DFT results

(11-20)-oriented rhombohedral silver antimony telluride surface, 6.4 Å film by PBE (remark: doubtful: it includes the strain energy of another functional's geometry) → γ_surf 0.35 J m-2
(110)-oriented Ni2GeSi surface (space group Pmm2), 9.1 Å film by LDA → γ_surf 1.07 J m-2
(010)-oriented monoclinic zirconia surface (space group P21/c), 5.2 Å film by LDA (remark: doubtful: it includes the strain energy of another functional's geometry) → γ_surf 2.55 J m-2 [measured: ZrO2 (monoclinic, P21/c): mean surface energy = 2.9 J/m² (surface enthalpy, hydrated surface, averaged over facets, calorimetry on nanoparticles)]
(10-10)-oriented Mg2PtSi surface (space group P63/mmc), 11.1 Å film by PET-OMat-S (machine-learned potential) → γ_surf 1.35 J m-2
(100)-oriented lutetium nickel borocarbide surface (space group I4/mmm), 3.4 Å film by PBEsol (remark: doubtful: it includes the strain energy of another functional's geometry) → γ_surf 2.69 J m-2
(010)-oriented BiSb3Se2Te4 surface (space group Cm), 4.2 Å film by PBEsol → γ_surf 0.26 J m-2
(11-20)-oriented In2GaAsSb2 surface (space group P3m1), 6.6 Å film by r2SCAN → γ_surf 0.51 J m-2
rutile GeO2 (space group P42/mnm), (101) surface, 7.3 Å film by LDA (remark: doubtful: it includes the strain energy of another functional's geometry) → γ_surf 1.94 J m-2
TiNbP2 (space group Imm2), (100) surface, 5.0 Å film by rev-vdW-DF2 (remark: doubtful: it includes the strain energy of another functional's geometry) → γ_surf 2.60 J m-2
(110)-oriented KNaLi2Te2 surface (space group Pmma), 4.6 Å film by PBE+D3(BJ) (remark: doubtful: it includes the strain energy of another functional's geometry) → γ_surf 0.45 J m-2
HfMoAs2 (space group Imm2), (010) surface, 3.5 Å film by r2SCAN (remark: doubtful: it includes the strain energy of another functional's geometry) → γ_surf 1.63 J m-2
(010)-oriented Hf2TiCN2 surface (space group Imm2), 6.8 Å film by SevenNet-l3i5 (machine-learned potential) → γ_surf 1.56 J m-2
(001)-oriented B20 cobalt monosilicide surface, 4.4 Å film by PBE (remark: doubtful: it includes the strain energy of another functional's geometry) → γ_surf 1.84 J m-2
δ-WN (space group P-6m2), (11-20) surface, 10.0 Å film by PBE → γ_surf 1.65 J m-2
(11-20)-oriented In3Ga2P2As3 surface (space group R3m), 8.3 Å film by r2SCAN → γ_surf 0.64 J m-2
(001)-oriented delta′-dititanium nitride surface (space group I41/amd), 6.6 Å film by PET-MAD-S 1.6 (machine-learned potential) → γ_surf 2.11 J m-2
(100)-oriented WRuO4 surface (space group Cmmm), 13.5 Å film by PBEsol → γ_surf 1.44 J m-2
alpha-cristobalite SiO2 (space group P41212), (001) surface, 5.3 Å film by PET-OMat-S (machine-learned potential) → γ_surf 1.92 J m-2 [measured: SiO2 (amorphous, fused silica): mean surface energy = 0.3 J/m² (approximate, solid-vapour)]
(010)-oriented WMn surface (space group Cmm2), 6.4 Å film by MACE-MPA-0 (machine-learned potential) → γ_surf 2.62 J m-2
(010)-oriented Pb3Sn2Se2Te3 surface (space group Imm2), 12.5 Å film by PBEsol → γ_surf 0.19 J m-2
(11-20)-oriented Al2CTe surface (space group R3m), 10.8 Å film by LDA (remark: doubtful: it includes the strain energy of another functional's geometry) → γ_surf 0.60 J m-2
alpha-Bi2Pd (space group C2/m), (010) surface, 6.5 Å film by PET-OMAD-S (machine-learned potential) → γ_surf 0.61 J m-2
δ-AuSn (space group P63/mmc), (10-10) surface, 3.8 Å film by PBE+D3(BJ) (remark: doubtful: it includes the strain energy of another functional's geometry) → γ_surf 0.82 J m-2
NiH (space group Fm-3m), (001) surface, 9.3 Å film by PBEsol (remark: doubtful: it includes the strain energy of another functional's geometry) → γ_surf 1.64 J m-2